Simulation summary

Q: What does PBE0-D3(BJ)//ωB97X-D3(BJ) give for gaseous V(NHMe)4 (name: tetrakis(methylamido)vanadium) (remark: not checked against measurements)?
A: The vertical ionization energy is 6.95 eV, the IP_ad is 6.22 eV, the AEA is 0.35 eV and the anion vertical electron detachment energy (VEDE) is 0.97 eV.

Task: estimate the RPBE on r2SCAN geometries result for beryllium substituting for aluminum in OsAl [No. 221] (Δμi ≤ 0 and vacancy E_f ≥ 0 as the only bounds on the rich limits, no limits from other compounds) (remark: not checked against measurements).
Answer: Be impurity formation energy in the Os-rich limit, referenced to bulk Be 0.32 eV and Be impurity formation energy in the Al-rich limit, referenced to bulk Be 1.05 eV